Computed values

[DFT (r2SCAN)] Cu3Si (Pm-3m): calculated density = 7.808 g/cc, average nearest-neighbour interatomic distance = 2.543 angstrom, cell parameter a = 3.596 angstrom, smallest separation between any copper atom and another atom = 2.543 angstrom